Computed values

LaNi [Cmcm] / DFT-PBE / density 7.11 g/cm³ / cohesive energy 4.82 eV/atom / states at Fermi level 0.81 per eV per atom
NiNb4P [P4/mcc, no. 124] / DFT (r2SCAN) / density 8.18 g/cm³ / energy above competing phases 100 meV/atom / cohesive energy 6.13 eV/atom / states at Fermi level 0.73 per eV per atom
wurtzite aluminum antimonide [P6_3mc, no. 186] / r2SCAN+rVV10 / density 4.23 g/cm³ / energy above competing phases 8 meV/atom / cohesive energy 3.50 eV/atom; vs observed: AlSb (cubic, F-43m): density 4.26 g/cm³ (298 K); AlSb (zincblende, F-43m): cohesive energy 165 kcal/mol, or 3.58 eV per atom
CuSr [R-3m, no. 166] / r2SCAN+rVV10 / density 4.11 g/cm³ / energy above competing phases -26 meV/atom / cohesive energy 3.08 eV/atom / states at Fermi level 0.51 per eV per atom
CaSm2CF4 [R-3m] / DFT (r2SCAN) / density 5.93 g/cm³ / energy above competing phases 3 meV/atom
Ti4GaSi7 [I-4m2] / DFT (r2SCAN) / density 4.41 g/cm³ / energy above competing phases -2 meV/atom / cohesive energy 5.07 eV/atom / states at Fermi level 0.26 per eV per atom
CsCl-type MnV / r2SCAN+rVV10 / density 6.81 g/cm³ / energy above competing phases -59 meV/atom / cohesive energy 4.43 eV/atom / states at Fermi level 0.58 per eV per atom
Ti4NbGe3 [P-31m] / DFT (r2SCAN) / density 6.38 g/cm³ / energy above competing phases 4 meV/atom / cohesive energy 5.31 eV/atom / states at Fermi level 0.62 per eV per atom
δ-InNi [Pm-3m, no. 221] / r2SCAN+rVV10 / density 9.66 g/cm³ / energy above competing phases 85 meV/atom / cohesive energy 3.91 eV/atom / states at Fermi level 0.42 per eV per atom
PdLiH [P4/mmm, no. 123] / DFT (r2SCAN) / density 6.34 g/cm³ / energy above competing phases -6 meV/atom / cohesive energy 3.09 eV/atom / states at Fermi level 0.17 per eV per atom
RhPb2 [I4/mcm] / DFT-PBE / density 12.52 g/cm³ / energy above competing phases -3 meV/atom / cohesive energy 3.93 eV/atom / states at Fermi level 0.57 per eV per atom
Pa2NiIn4Te2 [I4/mmm] / DFT (r2SCAN) / density 8.93 g/cm³ / energy above competing phases 47 meV/atom / cohesive energy 3.99 eV/atom / states at Fermi level 0.60 per eV per atom
sodium cerate [C2/m, no. 12] / r2SCAN+rVV10 / density 4.62 g/cm³ / energy above competing phases -74 meV/atom / cohesive energy 5.23 eV/atom
B-Ta2O5 [C2/c] / DFT (r2SCAN) / density 8.75 g/cm³ / energy above competing phases -112 meV/atom / cohesive energy 7.39 eV/atom; vs observed: Ta2O5 (phase not stated): density 8.2 g/cm³ (given as specific gravity), cohesive energy 7.16 eV per atom (atomization enthalpy at 298 K, from measured heats, thermochemical cycle)
RuNdSi3 [I4mm, no. 107] / DFT (r2SCAN) / density 6.21 g/cm³ / energy above competing phases 12 meV/atom / states at Fermi level 0.34 per eV per atom
Pr2OSe2 [P2_1/c, no. 14] / hybrid DFT (HSE06) / density 6.32 g/cm³ / energy above competing phases 7 meV/atom